Simulation summary

- low quartz (SiO₂), pair made of a sulfur-on-oxygen substitution and copper in an interstitial position, defect charge of +1: DFT-r2SCAN Bader charge of one O atom 3.9 Å from the defect center -1.63 e, Bader charge of one Si atom 4.0 Å from the defect center 3.26 e
- monoclinic HfO₂ [P2₁/c], lithium in an interstitial position, charge +1, atom: O with 1 Li at 1.81 Å and 3 Hf at 2.11 to 2.16 Å, 1.8 Å from the defect: DFT-r2SCAN O Bader charge q (ground state) -1.34 e, O Bader charge variation ΔQ with respect to the perfect lattice -0.05 e
- α-Al2O3 [R-3c], vacancy of Al next to interstitial H, charge -2: DFT-r2SCAN Bader charge of one O atom 1.4 Å from the defect center -1.57 e, average Bader charge of 2 O atoms 2.0 Å from the defect center -1.64 e, average Bader charge of 2 O atoms 2.3 Å from the defect center -1.65 e, Bader charge of one Al atom 2.5 Å from the defect center 2.51 e, Bader charge of one O atom 2.6 Å from the defect center -1.64 e, Bader charge of one Al atom 2.7 Å from the defect center 2.51 e
- monoclinic ZrO₂, arsenic-on-zirconium substitution, charge +1, atom: O with 1 As at 1.87 Å and 2 Zr at 2.11 Å, 1.9 Å from the defect: DFT-r2SCAN O Bader charge q (ground state) -1.25 e, O Bader charge variation ΔQ with respect to the perfect lattice 0.05 e